## Ca atom adsorbed on Al-terminated Al₄Ca(112) (I4/mmm phase), most stable termination, unreconstructed
PBEsol results
remark: not checked against measurements
effective formation energy (against the bulk, stoichiometric crystal at 300 °C): 1.15 eV

## elementary step SiClCH3* + * → CH3* + SiCl* on tetragonal WSi2(112) with Si termination
harmonic transition-state theory on optB88-vdW//rev-vdW-DF2 results
remark: the same calculation in rev-vdW-DF2 missed its lab check on barriers; the surface itself rearranges; a much lower path may exist
log10 of the forward rate constant in s⁻¹ (200 °C): -1.7
log10 of the forward rate constant in s⁻¹ (300 °C): 0.8
log10 of the forward rate constant in s⁻¹ (400 °C): 2.6
log10 of the backward rate constant in s⁻¹ (300 °C, per site at unit coverages): -0.3

## P substituted for Si at the (211) twin boundary of C11b-type MoSi₂, site of lowest segregation energy, one solute atom per 0.85 nm²
r²SCAN results
shortest P-Si distance from the solute: 2.29 Å
shortest P-Mo distance from the solute: 2.47 Å
Bader charge of the P solute: -1.02 e
Voronoi volume of the P solute: 13.8 Å³

## clean (111) surface of platinum, reaction MoCl5 → MoCl4* + Cl* at a full inhibitor layer of 3-hexyne (bound by hexyne → C6H9* + ½ H2; 3.0 per nm²), slab cell with a surface area of 1.67 nm²
r2SCAN+rVV10 results
remark: a surface atom is drawn up, over an unknown barrier; an unconfirmed saddle
Bader charge of the reacting Mo atom at the transition state: 1.82 e
Bader charge of the reacting Cl atom at the transition state: -0.45 e

## decomposition of adsorbed AlH(N(CH₃)₃) into adsorbed Al(N(CH₃)₃) and an adsorbed H atom on Ru(0001)
RPBE//rev-vdW-DF2 results
activation barrier from the adsorbed reactant: 0.09 eV

## charge-compensated In-doped tetragonal Hf₀.₅Zr₀.₅O₂ (P42/nmc) with In on 18.8% of cation sites and vacancies on 4.69% of O sites, stress-free, Hf₁₃Zr₁₃In₆O₆₁ SQS supercell, one configuration
r²SCAN results
remark: the same calculation in r2SCAN+rVV10 missed its lab check; the polar phase is strongly distorted; a more distorted form of the stress-free polar phase is lower; the tetragonal cell is distorted, and is tetragonal only on average; nearer to cubic than to tetragonal
energy relative to the polar Pca21 phase: -39.9 meV per formula unit

## gas-phase reaction LaF3 → LaF2 + F
ωB97M-V//PBE0-D3(BJ) results
remark: not checked against measurements
bond dissociation enthalpy at 298 K: 655.9 kJ/mol
Gibbs energy of reaction at 298 K and 1 bar: 617 kJ/mol
Gibbs energy of reaction at 500 K and 1 bar: 590 kJ/mol
Gibbs energy of reaction at 700 K and 1 bar: 563 kJ/mol

## intact O₂ molecule in the interstitial space of amorphous In–Ga–Zn oxide (In/Ga/Zn = 4/2/3), at the edge of a void, where it stays an S = 1 O₂ molecule at net charge 0, neither O attached to a metal atom
HISS results
remark: a learned potential made the glass; not checked against measurements, and a related check on crystals missed; one site in one model
effective correlation energy U: 0.73 eV

## hydroxylated β-Ga₂O₃(010) surface (5.8 terminal OH nm⁻², 5.8 bridging OH nm⁻²), reaction O-H* + InEt3 → O-InEt2* + C2H6 (first ligand exchange), lateral cell area of 1.37 nm²
rev-vdW-DF2//r2SCAN+rVV10 results
remark: r2SCAN+rVV10 missed its lab check on barriers
activation barrier (from the adsorbed state): 0.53 eV
transition-state energy (relative to the separated reactants): -0.52 eV
reverse barrier (from the adsorbed products): 1.50 eV
overall barrier (largest rise from any state to a later one, desorption included): 0.53 eV

## amorphous InGaZnO_x (In/Ga/Zn molar ratio 1/3/2), O atom (bonded to 1 In and 2 Ga at 1.84 to 2.24 Å), non-defective cell, melt-quench realization 5
LAK on r2SCAN geometries results
remark: such values missed their lab check; a learned potential made the glass
quadrupole coupling C_Q of ¹⁷O: 4.31 MHz

## β-Si₃N₄(0001) surface with 6.0 OH and 6.0 NH groups per nm², Si atom (in C3H9Si; bonded to 3 C, and to O of the surface) of the adsorbed product of the step O-H* + SiMe3(NMe2) → O-SiMe3* + HNMe2, areal coverage of 0.67 per square nanometer
PBEsol ΔSCF on r2SCAN+rVV10 geometries results
remark: not checked against measurements; the surface is metastable, as it has a lower form; the product may have lower forms
core-level Si 2p3/2 binding-energy shift (relative to Si bonded to N and 3 C in gaseous SiMe3(NMe2)): 0.58 eV

## Mn at the coincidence interface of Cu(111) with N-terminated wurtzite AlN(000-1), one solute atom per 0.72 nm², matched at 13:9 surface cells, rotated by 13.9°, AlN strained by -2.2% and -2.2%
r²SCAN results
remark: not checked against measurements; an idealized interface, with no sites tried inside the AlN
segregation energy from a substitutional site in bulk Cu (negative if bound) (most stable site): -1.10 eV

## clean Si(001)-2×1, with its top layer of Ge, neutral As atom on Si's site, 2.36 nm² cell
RPBE//r2SCAN+rVV10 results
remark: r2SCAN+rVV10 missed its lab check; may include the trapping of the dopant's carrier
segregation energy from the ninth atomic layer to the second atomic layer (negative if favourable): -0.50 eV
segregation energy from the ninth atomic layer to the third atomic layer (between the dimer rows) (negative if favourable): -0.16 eV
segregation energy from the ninth atomic layer to the third atomic layer (under a dimer row) (negative if favourable): -0.26 eV
segregation energy from the ninth atomic layer to the fourth atomic layer (between the dimer rows) (negative if favourable): -0.17 eV
segregation energy from the ninth atomic layer to the fourth atomic layer (under a dimer row) (negative if favourable): -0.29 eV
segregation energy from the ninth atomic layer to the sixth atomic layer (negative if favourable): -0.11 eV

## amorphous InGaZnO_x (In/Ga/Zn molar ratio 1/1/2), O atom (bonded to 1 Ga and 3 Zn; 3.40 Å from the defect) at an O vacancy (charge 0; the missing O was bonded to 1 In and 2 Zn; nearest metals In at 1.8 Å, Zn at 1.8 Å, Zn at 2.2 Å, Zn at 2.8 Å and In at 3.4 Å)
r²SCAN results
remark: not checked against measurements; a learned potential made the glass; with the core hole its sign may differ
initial-state O 1s binding-energy shift (relative to its element's mean in the defect-free film): 0.09 eV
initial-state O 1s binding-energy shift (relative to the same atom without the defect): 0.08 eV

## defect complex of W_Ga and H near the interface of amorphous SiO₂ on amorphous InGaZnO₄, d_int = 2.7 Å (in a-InGaZnO₄, from interface #1)
r²SCAN results
remark: one site in one model; includes a wider rearrangement of the stack; an unsure charge correction; the passivant doesn't stay bonded at the defect; its depth differs with its charge; not checked against measurements
binding energy (positive if bound) relative to a free H atom (Fermi level at the VBM of amorphous InGaZnO4): 4.48 eV
binding energy (positive if bound) relative to a free H atom (Fermi level at mid-gap of amorphous InGaZnO4): 3.72 eV
binding energy (positive if bound) relative to a free H atom (Fermi level at the CBM of amorphous InGaZnO4): 2.97 eV

## Si DB (back-bond neighbors: 1 Ge, 1 O, 1 Si) near the SiO₂/strained Si₀.₅Ge₀.₅(001) interface (in-plane lattice constant of Si), 0.7 Å into the Si0.5Ge0.5 from interface 2, total charge +1, reaction: among the atoms of Si-H + H on an anion, a step that breaks O-H and forms H-H
HSE06 results
remark: one path at one site in one model; the H2 is bound to the site; this method missed its lab check
reaction energy (final less initial state): 0.15 eV

## amorphous InGaZnO₄, O atom (neighbours Zn at 1.87 Å (which has 4 O), Zn at 1.93 Å (5 O), Ga at 1.95 Å (5 O); 2.6 Å from the defect) at interstitial H (charge -1; as H on metal; nearest metals Ga at 1.8 Å, In at 1.9 Å, Ga at 2.7 Å, Zn at 3.0 Å and In at 3.1 Å)
r2SCAN ΔSCF results
remark: not checked against measurements; a learned potential made the glass; usually not the lowest form at this charge; without the cell's charged background, about 0.2 eV higher per unit of positive charge
core-level O 1s binding-energy shift (relative to its element's mean in the defect-free film): -0.54 eV

## MoSe₂/MoSe₂/WSe₂ trilayer (bottom to top) with AbA CaC AbA stacking, anion positions in capital letters, lowest plane first, strained to remove the lattice mismatch
r2SCAN+rVV10 results
remark: not checked against measurements
lattice constant: 3.303 Å
biaxial strain of the MoSe2 layer: 0.01 %
biaxial strain of the WSe2 layer: -0.02 %
interlayer binding energy (per interface): 21.56 meV/Å²
electrostatic potential step (vacuum above minus below): 36.4 mV
out-of-plane 2D polarization (positive upward): 0.322 pC/m

## product complex (PC) for the silylation InCl₃(g) + Si₂H₆(g) → In(SiH₃)Cl₂(g) + SiH₃Cl(g), singlet state
PBE0-D3(BJ)//ωB97X-D3(BJ) results
remark: not checked against measurements
enthalpy at 298 K relative to the separated reactants: -66.3 kJ/mol

## Σ7 (111) twist grain boundary in diamond-cubic Si
PBEsol results
remark: not checked against measurements; the cut leaves faces that lie above the crystal's plain ones; may depend on the cell's size
work of separation: 2.64 J/m²

## dissociation of adsorbed CH₃C(O)CC(CH)O into adsorbed CH₂C(O)CC(CH)O and H on Mo(110)
r2SCAN+rVV10//rev-vdW-DF2 results
remark: the same calculation in rev-vdW-DF2 missed its lab check
activation barrier from the adsorbed reactant: 0.91 eV

## a shorted capacitor of tetragonal (P4mm) KNbO3 (001) between SrO-ended SrRuO3(001) electrodes, 17 cation planes thick, ending in NbO2, cubic perovskite SrRuO3 strained to fit the film, abrupt single-domain model
HSE06 band edges on the r2SCAN+rVV10 line-up results
remark: this method missed its lab check; carriers spilled into the film in r2SCAN+rVV10, so barriers and fields reflect a pinned band edge, not the interface
electron barrier (interface that the polarization points away from): 0.35 eV
electron barrier (interface that the polarization points toward): -0.29 eV
hole barrier (interface that the polarization points away from): 2.56 eV
hole barrier (interface that the polarization points toward): 3.20 eV

## non-crystalline Al₂O₃ with 7.2 surface OH groups per square nanometer, reaction O-[C3H9Si]* + MoOF4 → O-MoOF3* + [C3H9Si]F at a full inhibitor layer of (dimethylamino)trimethylsilane (bound by SiMe3(NMe2) + H* → SiC3H9* + C2H7N; 2.7 per nm²), slab cell with a surface area of 1.11 nm²
optB88-vdW//r2SCAN+rVV10 results
remark: not checked against measurements; an unconfirmed saddle; one patch of a glass that a learned potential made; the slab has a lower form
transition-state energy (relative to the separated reactants): 0.21 eV
activation barrier (from the adsorbed state): 0.94 eV

## YZnGa (P6₃/mmc, hexagonal), geometry optimized at the r²SCAN level
r2SCAN + SOC results
ballistic conductance per area (across the (0001) plane): 0.253 ×10¹⁵ S/m²
ballistic conductance per area (across the (10-10) plane): 0.382 ×10¹⁵ S/m²
ballistic conductance per area (across the (11-20) plane): 0.393 ×10¹⁵ S/m²
ballistic conductance per area (across the (10-11) plane): 0.387 ×10¹⁵ S/m²

## vacuum-separated HfO₂ (112) slab containing 8 cation planes and constructed from the tetragonal structure (space group P42/nmc), indices for (a, b, c) = (3.6, 3.6, 5.2) Å, 4 H₂O(ads) per 36 Å² on each side
r2SCAN+rVV10 results
remark: not checked against measurements; it may have no barrier to the lower form; only metastable
effective coordination number in cation layer 1 (counted from the surface, mean of both faces): 6.0
effective coordination number in cation layer 2 (counted from the surface, mean of both faces): 6.3
effective coordination number in cation layer 3 (counted from the surface, mean of both faces): 6.5
effective coordination number in cation layer 4 (counted from the surface, mean of both faces): 6.3

## NiSi (Pnma), Ti on Si's site
RPBE + defect scattering theory results
remark: not checked against measurements
residual resistivity in the dilute limit (averaged over directions): 18.7 μΩ cm per at.%

## aqueous conversion of [Zn(NH2OH)2(H2O)4]²⁺ (octahedral, singlet, ligand bound by 1 O on N and 1 amine N, protonated at O on N and amine N) to [Zn(NH2OH)2(H2O)3]²⁺ (trigonal bipyramidal, singlet, ligand bound by 1 O on N and 1 amine N, protonated at O on N and amine N), balanced by liquid water; ligand, in any protonation state: hydroxylamine
PBE0-D3(BJ)/SMD//B3LYP-D4 with no outer waters results
remark: not checked against measurements; a structure keeps a stray imaginary mode
standard Gibbs energy change at 25 °C: 10.7 kJ/mol

## BPSG with an atomic ratio B:P:Si = 3:2:14 (modeled as Si₂₈B₆P₄O₇₅), one Xe atom, bottleneck of a single cell, ring of 7 Si + 1 B + 8 O, center 1.62 Å from nearest unperturbed host atom, min. contact Xe–B 2.68 Å
r2SCAN+rVV10 results
remark: the glass is a bond-switching model
length of the hop over the barrier: 4.4 Å
largest net move of an atom of the glass in the hop over the barrier: 1.6 Å
barrier of that single hop from its shallower side (at coarser settings): 0.11 eV
barrier of that single hop from its deeper side (at coarser settings): 2.29 eV

## Sc/V co-substituted anatase TiO₂ with 1 Sc and 1 V on the Ti sublattice per 16 f.u., most stable arrangement identified, P1 cell fully relaxed at 0 GPa, ideal anatase axis convention with a ≤ b
LDA results
remark: not checked against measurements
lattice constant a: 3.748 Å
lattice constant b: 3.761 Å
lattice constant c: 9.456 Å
volume per formula unit: 33.32 Å³
largest deviation of a cell angle from 90°: 0.4 degrees

## model SiOCH: methylated a-SiO₂, 2.8 Si-CH₃ nm⁻², 1.4 OH nm⁻², reaction O-H* + Hf(NMe2)4 → O-Hf(NMe2)3* + HNMe2 (Hf(NMe2)4 = tetrakis(dimethylamido)hafnium) at a full inhibitor layer of butylphosphonic acid (bound by BuPO3H2 + OH* → PC4H10O3* + H2O; 0.7 per nm²), slab cell with a surface area of 1.45 nm²
optB88-vdW//r2SCAN+rVV10 results
remark: not checked against measurements; one patch of a glass that a learned potential made; the slab may have a lower form
reaction energy (from the separated reactants to the adsorbed products): -1.90 eV
reaction energy (from the separated reactants to the separated products): -1.12 eV

## amorphous InGaZnO_x (In/Ga/Zn molar ratio 3/2/1), In atom (with a share of the trapped electrons; neighbours O at 2.13, 2.16, 2.22 and 2.26 Å; nearest metal In at 2.80 Å; 2.09 Å from the defect) at an O vacancy holding one H (charge -1; as H on metal; the missing O was bonded to 2 In and 2 Ga; nearest metals Ga at 2.0 Å, In at 2.1 Å, In at 2.2 Å, Ga at 2.2 Å and In at 3.5 Å)
r2SCAN ΔSCF results
remark: not checked against measurements; a learned potential made the glass; metals trap two of the electrons, and in HSE06 such forms are almost never as stable as charge +1; without the cell's charged background, about 0.2 eV higher per unit of positive charge
core-level In 3d binding-energy shift (relative to its element's mean in the defect-free film): -0.47 eV

## gaseous Ru(PF3)2, name: bis(trifluorophosphine)ruthenium
r2SCAN-D4//ωB97X-D3(BJ) results
remark: not checked against measurements; a ground state's spin is unsure
vertical ionization energy: 7.74 eV
adiabatic ionization energy: 7.17 eV
vertical electron affinity: 1.48 eV
adiabatic electron affinity: 1.96 eV